Formula; Space group; Theory; Result
cubic dysprosium lead antimonide (Dy4PbSb3); Pm-3m; r2SCAN; enthalpy of formation -1.17 eV/atom
tetragonal Ag-Sn compound Ag4Sn; I4/m; r²SCAN+rVV10; "current spin polarization P (majority minus minority) 0.00 %; square root of the Fermi-surface average of v_F² 10.77 10⁵ m/s; minimum directional plasma frequency 6.68 eV; ρ × λ 12.5 10⁻¹⁶ Ω m²; ρλ figure of merit along the optimum axis 12.5 10⁻¹⁶ Ω m²; (ρλ)_max (worst axis) 12.6 10⁻¹⁶ Ω m²"